crystal	space group	case	method	result
GaN	P6₃mc, hexagonal	O interstitial at a perfect basal screw dislocation, Burgers vector 1/3⟨11-20⟩, line along ⟨11-20⟩, core structure: shuffle set, in the middle of a six-membered ring, one defect per 12.7 Å of line	r2SCAN	nearest-neighbor distance of O at the dislocation core, charge state 0 1.87 Å; Löwdin charge on O at the dislocation core in charge state 0 -0.70 e; distance r from the core center, most stable site, charge state 0 1.6 Å; excess Voronoi volume of its most stable site in the clean dislocation core, for charge state 0 0.7 %
SiC	P63mc	interstitial O at the C core of the basal 90° Shockley partial, 4H polytype, Burgers vector 1/3⟨1-100⟩, line along ⟨11-20⟩, glide plane (0001), core structure: glide set, with the single-period reconstruction, one defect per 12.3 Å of line	r2SCAN	nearest-neighbour distance of O in the bulk, charge state 0 1.41 Å; net charge on the oxygen atom from Löwdin population analysis, for the bulk defect with total charge 0 -0.57 e; bulk defect relaxation volume (q = 0) 10.0 Å^3
Si	Fd3̄m, cubic	substitutional O on the Si site at the 30° Shockley partial dislocation, Burgers vector 1/6⟨112⟩, line along ⟨110⟩, glide plane (111), core structure: glide set, with its core atoms paired along the line, one defect per 15.4 Å of line	r2SCAN	nearest-neighbor distance of O at the dislocation core, charge state 0 1.69 Å; Löwdin charge on O at the dislocation core in charge state 0 -0.78 e; distance r from the core center, most stable site, charge state 0 2.3 Å; excess Voronoi volume of its most stable site in the clean dislocation core, for charge state 0 8.2 %
Nb	Im3̄m, cubic	1/2⟨111⟩ screw dislocation with an O interstitial, b = 1/2⟨111⟩, ξ ∥ ⟨111⟩, defect repeated periodically every 8.5 Å along the line	PBEsol	dNN(O) at the dislocation core 2.07 Å; Löwdin charge on O at the dislocation core -0.53 e; distance of the lowest-energy site from the dislocation core centre 3.7 Å; Voronoi excess volume of its most favourable core site before segregation 1.1 %